Relaxed structures from a DFT study of interstitial Cu at the threading edge (a-type) dislocation in ZnO (P63mc)

They can include metastable forms and reference structures, such as a clean host or a free molecule. Learned potentials proposed many of the starting structures, and made any amorphous part.

The defect in the dipole's cell (CuO340Zn340, charge -1), relaxed in r2SCAN:
681
Lattice="27.3351 0 0 1.646 28.0585 -0.0001 0 0 10.4225" pbc="T T T"
Zn 22.983 0.192 0.007
Zn 26.438 0.355 0.003
Zn 2.557 0.544 0
Zn 6.242 9.191 0.001
Zn 7.684 12.095 0.002
Zn 3.056 14.717 -0.001
Zn 6.121 14.889 0.004
Zn 9.245 14.901 0.001
Zn 1.484 17.511 0.01
Zn 4.554 17.681 0.01
Zn 7.68 17.748 0.006
Zn 10.807 17.705 -0.001
Zn 24.06 20.111 0.039
Zn 27.145 20.294 0.028
Zn 2.913 20.451 0.021
Zn 6.079 20.543 0.009
Zn 9.265 20.555 0.003
Zn 28.373 23.117 0.009
Zn 4.347 23.254 0.009
Zn 7.653 23.312 0.002
Zn 22.934 25.453 0.019
Zn 26.433 25.688 0.019
Zn 2.544 25.866 0.015
Zn 5.949 26.002 0.004
Zn 25.171 22.991 0.188
O 21.405 19.769 1.793
O 6.223 9.235 1.941
O 9.16 9.258 1.937
O 10.777 11.99 1.946
O 21.34 14.113 1.934
O 24.4 14.185 1.946
O 18.309 14.286 1.937
O 15.318 14.54 1.949
O 22.865 16.928 1.919
O 19.855 17.057 1.908
O 25.814 17.285 1.946
O 16.896 17.375 1.939
O 18.553 20.213 1.935
O 15.523 20.376 1.946
O 20.73 22.849 1.887
O 17.476 23.052 1.929
O 19.623 0.152 1.988
O 22.987 0.158 1.999
O 16.21 0.299 1.978
O 26.435 0.324 1.992
O 2.556 0.521 1.989
O 12.777 0.508 1.978
O 5.983 0.683 1.99
O 9.365 0.679 1.986
O 17.952 2.924 1.978
O 21.309 2.877 1.981
O 24.678 2.919 1.984
O 0.774 3.068 1.983
O 14.551 3.073 1.976
O 4.232 3.282 1.987
O 11.113 3.295 1.983
O 7.677 3.481 2
O 19.659 5.638 1.972
O 22.978 5.628 1.974
O 16.33 5.724 1.97
O 26.322 5.698 1.975
O 2.385 5.866 1.975
O 12.953 5.896 1.971
O 5.847 6.17 1.988
O 9.498 6.199 1.987
O 21.33 8.434 1.963
O 18.158 8.502 1.961
O 24.511 8.469 1.965
O 27.658 8.609 1.964
O 15.034 8.66 1.959
O 3.375 8.846 1.957
O 11.999 8.88 1.952
O 19.79 11.309 1.951
O 22.889 11.281 1.955
O 25.968 11.404 1.959
O 16.732 11.478 1.952
O 1.645 11.655 1.959
O 13.726 11.705 1.953
O 4.597 11.96 1.952
O 7.683 12.113 1.954
O 27.388 14.473 1.957
O 3.045 14.729 1.962
O 12.327 14.77 1.953
O 6.117 14.899 1.964
O 9.249 14.911 1.96
O 1.488 17.518 1.973
O 13.884 17.574 1.953
O 4.553 17.687 1.972
O 10.81 17.71 1.962
O 7.681 17.75 1.969
O 24.169 20.14 1.977
O 27.185 20.3 1.985
O 2.928 20.457 1.984
O 6.085 20.541 1.975
O 12.423 20.492 1.959
O 9.264 20.552 1.969
O 28.395 23.116 1.987
O 4.359 23.247 1.985
O 14.216 23.195 1.957
O 7.653 23.303 1.978
O 10.939 23.285 1.969
O 22.943 25.417 2.024
O 19.491 25.587 1.985
O 26.424 25.637 2.007
O 2.545 25.843 1.999
O 16.055 25.802 1.97
O 5.95 25.987 1.988
O 9.314 26.026 1.982
O 12.67 25.963 1.975
O 25.096 22.886 2.118
Zn 22.917 18.743 2.531
Zn 19.849 18.878 2.542
Zn 19.62 2.04 2.599
Zn 23 2.05 2.604
Zn 16.216 2.18 2.596
Zn 26.428 2.207 2.605
Zn 2.55 2.403 2.604
Zn 12.783 2.39 2.596
Zn 5.996 2.573 2.604
Zn 9.357 2.569 2.601
Zn 21.315 4.749 2.6
Zn 17.975 4.798 2.597
Zn 24.663 4.795 2.601
Zn 0.72 4.941 2.601
Zn 14.605 4.945 2.594
Zn 4.169 5.152 2.603
Zn 11.174 5.165 2.6
Zn 7.676 5.381 2.605
Zn 19.725 7.5 2.6
Zn 22.93 7.491 2.602
Zn 16.547 7.578 2.599
Zn 26.126 7.555 2.603
Zn 1.932 7.687 2.602
Zn 13.436 7.714 2.596
Zn 4.956 7.881 2.6
Zn 10.426 7.902 2.597
Zn 21.331 10.288 2.599
Zn 24.467 10.322 2.602
Zn 18.206 10.354 2.597
Zn 15.148 10.512 2.595
Zn 27.561 10.46 2.602
Zn 3.237 10.693 2.596
Zn 12.142 10.726 2.59
Zn 6.183 11.06 2.611
Zn 9.198 11.08 2.607
Zn 22.892 13.126 2.591
Zn 19.77 13.153 2.586
Zn 25.99 13.25 2.597
Zn 16.726 13.327 2.587
Zn 1.644 13.508 2.597
Zn 13.735 13.558 2.589
Zn 4.636 13.797 2.609
Zn 10.744 13.826 2.603
Zn 7.688 13.944 2.614
Zn 21.317 15.945 2.568
Zn 24.458 16.018 2.582
Zn 18.27 16.125 2.574
Zn 27.403 16.325 2.599
Zn 15.314 16.395 2.585
Zn 3.079 16.573 2.613
Zn 12.302 16.617 2.599
Zn 6.138 16.743 2.615
Zn 9.235 16.755 2.61
Zn 25.741 19.136 2.582
Zn 16.968 19.23 2.575
Zn 1.441 19.362 2.625
Zn 13.936 19.428 2.591
Zn 4.533 19.54 2.615
Zn 7.678 19.605 2.61
Zn 10.828 19.564 2.602
Zn 21.739 21.428 2.601
Zn 18.999 22.036 2.569
Zn 15.81 22.22 2.576
Zn 2.746 22.312 2.615
Zn 6.021 22.403 2.607
Zn 9.293 22.414 2.6
Zn 12.558 22.35 2.589
Zn 21.164 24.67 2.592
Zn 17.716 24.905 2.577
Zn 28.205 24.976 2.621
Zn 4.283 25.117 2.609
Zn 14.325 25.062 2.586
Zn 7.642 25.173 2.604
Zn 10.978 25.153 2.596
Zn 22.946 27.343 2.608
Zn 19.524 27.471 2.597
Zn 26.398 27.527 2.614
Zn 2.522 27.723 2.61
Zn 16.089 27.678 2.592
Zn 12.679 27.843 2.595
Zn 5.952 27.868 2.605
Zn 9.32 27.904 2.603
Zn 26.856 22.108 2.656
Zn 24.737 24.776 2.658
Zn 7.699 8.373 2.774
Cu 24.014 21.858 3.32
O 22.417 21.552 4.438
O 19.764 13.15 4.547
O 21.317 15.937 4.521
O 24.476 16.003 4.54
O 18.287 16.137 4.536
O 22.92 18.719 4.484
O 19.952 18.93 4.496
O 17.014 19.22 4.544
O 19.62 2.056 4.588
O 23.002 2.071 4.592
O 16.218 2.193 4.584
O 26.428 2.232 4.591
O 2.549 2.423 4.593
O 12.785 2.402 4.586
O 5.991 2.573 4.597
O 9.362 2.567 4.594
O 17.977 4.812 4.578
O 21.315 4.765 4.58
O 24.662 4.814 4.581
O 0.718 4.961 4.582
O 14.608 4.959 4.577
O 4.171 5.169 4.59
O 11.17 5.18 4.587
O 7.674 5.34 4.606
O 19.726 7.507 4.567
O 22.929 7.5 4.569
O 16.552 7.583 4.564
O 26.124 7.563 4.568
O 1.931 7.692 4.563
O 13.444 7.715 4.559
O 4.95 7.882 4.555
O 10.443 7.901 4.551
O 7.708 8.066 4.611
O 21.33 10.29 4.562
O 24.471 10.321 4.565
O 18.203 10.353 4.56
O 15.145 10.507 4.561
O 27.569 10.453 4.566
O 3.249 10.69 4.561
O 12.136 10.726 4.556
O 6.206 11.01 4.557
O 9.18 11.033 4.553
O 22.896 13.122 4.552
O 26.005 13.238 4.56
O 16.722 13.325 4.553
O 1.665 13.495 4.566
O 13.724 13.549 4.558
O 4.656 13.775 4.566
O 10.729 13.806 4.561
O 7.689 13.921 4.565
O 27.428 16.305 4.568
O 15.314 16.385 4.554
O 3.092 16.561 4.577
O 12.296 16.604 4.564
O 6.144 16.73 4.575
O 9.232 16.742 4.571
O 25.79 19.104 4.557
O 1.439 19.362 4.594
O 13.955 19.418 4.563
O 4.533 19.534 4.585
O 7.68 19.598 4.579
O 10.834 19.555 4.572
O 19.205 22.002 4.563
O 26.783 22.125 4.642
O 15.872 22.21 4.569
O 2.728 22.313 4.603
O 12.578 22.347 4.575
O 6.018 22.404 4.59
O 9.298 22.414 4.582
O 21.2 24.648 4.599
O 24.749 24.767 4.649
O 17.739 24.883 4.576
O 28.201 24.982 4.616
O 4.28 25.125 4.599
O 14.336 25.06 4.577
O 7.642 25.18 4.59
O 10.982 25.157 4.583
O 22.952 27.356 4.605
O 19.532 27.471 4.592
O 26.399 27.549 4.605
O 2.519 27.742 4.6
O 16.096 27.682 4.584
O 12.684 27.848 4.586
O 5.949 27.879 4.595
O 9.321 27.911 4.591
Zn 19.62 0.175 5.21
Zn 22.985 0.189 5.214
Zn 16.214 0.312 5.202
Zn 26.44 0.358 5.217
Zn 2.56 0.546 5.213
Zn 12.782 0.521 5.2
Zn 5.985 0.691 5.209
Zn 9.371 0.684 5.205
Zn 17.949 2.939 5.2
Zn 21.307 2.894 5.206
Zn 24.678 2.941 5.205
Zn 0.778 3.093 5.204
Zn 14.55 3.088 5.196
Zn 4.237 3.303 5.201
Zn 11.111 3.313 5.196
Zn 7.679 3.46 5.202
Zn 19.655 5.643 5.197
Zn 22.978 5.635 5.199
Zn 16.323 5.728 5.188
Zn 26.327 5.705 5.193
Zn 2.403 5.873 5.179
Zn 12.935 5.9 5.172
Zn 5.889 6.199 5.157
Zn 9.45 6.236 5.152
Zn 21.329 8.432 5.202
Zn 18.159 8.497 5.199
Zn 24.511 8.463 5.203
Zn 15.039 8.649 5.196
Zn 27.658 8.597 5.203
Zn 3.37 8.838 5.201
Zn 12.013 8.873 5.196
Zn 6.244 9.19 5.212
Zn 9.154 9.216 5.208
Zn 19.786 11.304 5.199
Zn 22.89 11.274 5.204
Zn 25.976 11.39 5.207
Zn 16.73 11.473 5.197
Zn 1.652 11.641 5.204
Zn 13.725 11.694 5.197
Zn 4.612 11.937 5.205
Zn 10.768 11.969 5.201
Zn 7.685 12.095 5.214
Zn 21.337 14.106 5.192
Zn 24.412 14.168 5.201
Zn 18.306 14.291 5.187
Zn 15.309 14.529 5.192
Zn 27.405 14.452 5.205
Zn 3.061 14.713 5.211
Zn 12.317 14.757 5.203
Zn 6.124 14.889 5.216
Zn 9.247 14.901 5.213
Zn 22.871 16.907 5.158
Zn 19.875 17.089 5.164
Zn 25.835 17.249 5.213
Zn 16.897 17.366 5.186
Zn 1.5 17.506 5.221
Zn 13.883 17.565 5.201
Zn 4.562 17.683 5.223
Zn 7.685 17.748 5.219
Zn 10.81 17.705 5.212
Zn 21.499 19.843 5.209
Zn 18.6 20.193 5.171
Zn 15.554 20.364 5.197
Zn 2.934 20.459 5.234
Zn 6.089 20.545 5.224
Zn 12.438 20.49 5.207
Zn 9.271 20.555 5.216
Zn 20.969 22.796 5.237
Zn 17.579 23.021 5.204
Zn 14.255 23.192 5.2
Zn 4.357 23.259 5.228
Zn 7.658 23.314 5.216
Zn 10.955 23.29 5.208
Zn 22.944 25.462 5.233
Zn 19.508 25.587 5.199
Zn 16.075 25.802 5.196
Zn 2.549 25.869 5.225
Zn 5.952 26.004 5.216
Zn 9.319 26.037 5.209
Zn 12.681 25.97 5.201
Zn 24.211 19.963 5.255
Zn 27.187 20.287 5.26
Zn 25.132 22.971 5.34
Zn 28.394 23.132 5.271
Zn 26.445 25.692 5.257
O 9.16 9.257 7.148
O 21.339 14.114 7.145
O 22.857 16.919 7.103
O 19.875 17.091 7.118
O 21.454 19.925 7.125
O 18.578 20.209 7.126
O 19.623 0.153 7.202
O 22.989 0.169 7.207
O 16.221 0.282 7.192
O 26.432 0.319 7.206
O 2.553 0.515 7.202
O 12.785 0.496 7.191
O 5.983 0.678 7.202
O 9.369 0.673 7.198
O 17.951 2.923 7.189
O 21.307 2.878 7.193
O 24.68 2.922 7.195
O 0.774 3.067 7.195
O 14.554 3.067 7.188
O 4.231 3.28 7.199
O 11.116 3.29 7.195
O 7.678 3.478 7.212
O 19.657 5.638 7.183
O 22.978 5.629 7.185
O 16.33 5.724 7.181
O 26.323 5.7 7.186
O 2.385 5.866 7.187
O 12.955 5.894 7.182
O 5.847 6.169 7.199
O 9.5 6.196 7.198
O 21.33 8.436 7.174
O 18.158 8.503 7.172
O 24.512 8.471 7.176
O 27.658 8.611 7.176
O 15.034 8.662 7.171
O 3.374 8.848 7.169
O 11.999 8.88 7.164
O 6.222 9.236 7.152
O 19.789 11.311 7.162
O 22.889 11.283 7.166
O 25.968 11.408 7.171
O 16.734 11.484 7.165
O 1.643 11.661 7.173
O 13.726 11.706 7.165
O 4.596 11.963 7.163
O 10.777 11.991 7.158
O 7.683 12.114 7.165
O 24.399 14.191 7.157
O 18.315 14.3 7.15
O 15.319 14.543 7.16
O 27.381 14.486 7.174
O 3.041 14.735 7.174
O 12.328 14.772 7.165
O 6.115 14.901 7.176
O 9.249 14.912 7.172
O 25.79 17.318 7.179
O 16.903 17.381 7.153
O 1.473 17.529 7.184
O 13.889 17.577 7.165
O 4.547 17.69 7.185
O 10.812 17.712 7.174
O 7.679 17.752 7.181
O 24.099 20.149 7.154
O 27.125 20.308 7.214
O 15.546 20.372 7.158
O 2.905 20.454 7.196
O 6.076 20.539 7.189
O 12.433 20.491 7.171
O 9.265 20.551 7.181
O 21.069 22.736 7.21
O 24.921 22.863 7.23
O 17.612 22.999 7.18
O 28.319 23.086 7.24
O 4.334 23.236 7.203
O 14.261 23.179 7.177
O 7.65 23.299 7.192
O 10.953 23.278 7.184
O 22.952 25.447 7.23
O 19.529 25.547 7.192
O 26.408 25.627 7.241
O 2.533 25.83 7.209
O 16.082 25.775 7.183
O 5.946 25.98 7.2
O 9.316 26.021 7.194
O 12.682 25.953 7.187
Zn 19.911 18.928 7.744
Zn 19.25 21.976 7.746
Zn 19.618 2.039 7.811
Zn 23.001 2.055 7.815
Zn 16.22 2.168 7.807
Zn 26.427 2.203 7.816
Zn 2.549 2.398 7.815
Zn 12.786 2.381 7.807
Zn 5.996 2.57 7.815
Zn 9.359 2.565 7.812
Zn 17.974 4.796 7.808
Zn 21.314 4.751 7.811
Zn 24.664 4.797 7.812
Zn 0.72 4.939 7.812
Zn 14.606 4.94 7.805
Zn 4.169 5.15 7.815
Zn 11.175 5.162 7.811
Zn 7.677 5.38 7.816
Zn 19.724 7.501 7.811
Zn 22.93 7.492 7.813
Zn 16.547 7.579 7.81
Zn 26.127 7.557 7.815
Zn 1.932 7.688 7.814
Zn 13.437 7.713 7.807
Zn 4.955 7.882 7.811
Zn 10.426 7.901 7.808
Zn 21.33 10.29 7.81
Zn 24.467 10.324 7.814
Zn 18.206 10.356 7.808
Zn 15.15 10.515 7.806
Zn 27.56 10.462 7.814
Zn 3.236 10.695 7.808
Zn 12.142 10.727 7.801
Zn 6.182 11.062 7.822
Zn 9.198 11.081 7.818
Zn 22.892 13.128 7.802
Zn 19.769 13.155 7.797
Zn 16.732 13.336 7.797
Zn 25.987 13.254 7.81
Zn 1.639 13.515 7.81
Zn 13.737 13.56 7.8
Zn 4.632 13.801 7.819
Zn 10.744 13.828 7.814
Zn 7.686 13.946 7.825
Zn 21.314 15.945 7.78
Zn 24.445 16.024 7.799
Zn 18.291 16.147 7.782
Zn 27.386 16.342 7.815
Zn 15.322 16.399 7.796
Zn 3.065 16.581 7.823
Zn 12.306 16.62 7.81
Zn 6.133 16.746 7.826
Zn 9.235 16.757 7.821
Zn 22.865 18.711 7.756
Zn 17.004 19.239 7.791
Zn 25.675 19.175 7.847
Zn 1.399 19.38 7.832
Zn 13.954 19.433 7.801
Zn 4.516 19.544 7.827
Zn 7.675 19.607 7.821
Zn 10.834 19.567 7.813
Zn 22.639 21.516 7.762
Zn 26.644 22.132 7.817
Zn 15.889 22.214 7.775
Zn 2.7 22.308 7.822
Zn 6.009 22.403 7.817
Zn 9.298 22.415 7.81
Zn 12.585 22.35 7.797
Zn 21.215 24.635 7.801
Zn 24.709 24.692 7.846
Zn 17.749 24.872 7.792
Zn 28.19 24.962 7.833
Zn 4.276 25.11 7.821
Zn 10.984 25.15 7.808
Zn 14.34 25.051 7.797
Zn 7.641 25.17 7.816
Zn 19.537 27.441 7.805
Zn 22.954 27.35 7.823
Zn 26.389 27.519 7.823
Zn 2.517 27.713 7.82
Zn 16.098 27.658 7.802
Zn 12.684 27.835 7.806
Zn 5.951 27.863 7.816
Zn 9.321 27.9 7.815
Zn 7.699 8.375 7.986
O 21.315 15.933 9.733
O 18.281 16.131 9.744
O 22.901 18.699 9.694
O 19.898 18.908 9.701
O 19.62 2.054 9.8
O 23.001 2.071 9.804
O 16.219 2.191 9.794
O 26.427 2.23 9.802
O 2.548 2.422 9.804
O 12.785 2.401 9.796
O 5.99 2.572 9.808
O 9.361 2.567 9.805
O 17.977 4.811 9.789
O 21.315 4.765 9.791
O 24.663 4.814 9.793
O 0.718 4.961 9.793
O 14.608 4.958 9.788
O 4.171 5.169 9.801
O 11.17 5.179 9.798
O 7.674 5.34 9.817
O 19.726 7.507 9.778
O 22.93 7.5 9.781
O 16.552 7.582 9.775
O 26.125 7.564 9.78
O 1.93 7.694 9.774
O 13.443 7.714 9.769
O 4.948 7.883 9.766
O 10.442 7.9 9.763
O 7.706 8.066 9.823
O 21.331 10.289 9.773
O 24.472 10.322 9.776
O 18.203 10.352 9.771
O 15.144 10.506 9.771
O 27.567 10.456 9.777
O 3.244 10.695 9.773
O 12.135 10.726 9.767
O 6.204 11.011 9.768
O 9.179 11.033 9.765
O 19.763 13.147 9.758
O 22.897 13.121 9.763
O 26.001 13.244 9.771
O 16.719 13.322 9.762
O 1.653 13.506 9.778
O 13.722 13.549 9.769
O 4.65 13.778 9.777
O 10.727 13.806 9.772
O 7.687 13.921 9.776
O 24.458 16.01 9.753
O 27.393 16.333 9.782
O 15.309 16.383 9.766
O 3.077 16.566 9.787
O 12.293 16.604 9.775
O 6.137 16.731 9.786
O 9.228 16.742 9.782
O 16.999 19.221 9.762
O 25.676 19.182 9.807
O 1.405 19.367 9.802
O 13.947 19.418 9.773
O 4.519 19.533 9.796
O 7.674 19.599 9.79
O 10.829 19.556 9.783
O 22.543 21.517 9.784
O 19.203 21.979 9.752
O 26.718 22.131 9.834
O 15.867 22.209 9.769
O 2.719 22.305 9.809
O 12.575 22.347 9.782
O 6.012 22.402 9.799
O 9.295 22.414 9.791
O 21.202 24.645 9.811
O 17.742 24.888 9.787
O 28.195 24.981 9.828
O 4.276 25.123 9.81
O 14.336 25.062 9.787
O 7.64 25.18 9.801
O 10.981 25.158 9.793
O 22.956 27.349 9.825
O 19.534 27.463 9.8
O 26.391 27.547 9.816
O 2.517 27.738 9.809
O 16.096 27.681 9.792
O 12.684 27.848 9.796
O 5.948 27.878 9.805
O 9.32 27.911 9.802
O 24.727 24.712 9.87
Zn 21.448 19.884 10.254
Zn 21.003 22.747 10.316
Zn 19.618 0.171 10.417
Zn 16.216 0.308 10.408
Zn 12.782 0.52 10.409
Zn 5.983 0.69 10.42
Zn 9.37 0.683 10.415
Zn 17.949 2.938 10.411
Zn 21.306 2.894 10.416
Zn 24.679 2.941 10.416
Zn 0.777 3.092 10.414
Zn 14.55 3.086 10.406
Zn 4.236 3.303 10.412
Zn 11.111 3.312 10.406
Zn 7.679 3.46 10.413
Zn 19.655 5.643 10.408
Zn 22.978 5.635 10.41
Zn 16.323 5.727 10.399
Zn 26.327 5.706 10.404
Zn 2.403 5.874 10.39
Zn 12.935 5.899 10.383
Zn 5.889 6.2 10.367
Zn 9.45 6.236 10.362
Zn 21.33 8.431 10.413
Zn 18.159 8.496 10.41
Zn 24.511 8.465 10.414
Zn 15.039 8.648 10.407
Zn 27.657 8.6 10.413
Zn 3.368 8.841 10.41
Zn 12.013 8.872 10.406
Zn 9.153 9.216 10.419
Zn 19.786 11.302 10.411
Zn 22.891 11.275 10.415
Zn 25.975 11.396 10.418
Zn 16.729 11.471 10.407
Zn 1.647 11.649 10.413
Zn 13.724 11.693 10.407
Zn 4.61 11.939 10.416
Zn 10.767 11.969 10.411
Zn 21.336 14.103 10.403
Zn 24.408 14.176 10.412
Zn 18.304 14.287 10.396
Zn 15.308 14.528 10.402
Zn 27.392 14.474 10.411
Zn 12.316 14.757 10.413
Zn 22.857 16.914 10.397
Zn 19.871 17.079 10.375
Zn 25.791 17.303 10.4
Zn 16.896 17.364 10.392
Zn 13.88 17.566 10.41
Zn 18.582 20.196 10.389
Zn 15.542 20.371 10.404
Zn 12.431 20.492 10.416
Zn 17.588 23.013 10.367
Zn 14.256 23.192 10.401
Zn 10.953 23.29 10.415
Zn 19.514 25.576 10.414
Zn 16.076 25.801 10.406
Zn 9.318 26.036 10.42
Zn 12.681 25.97 10.412
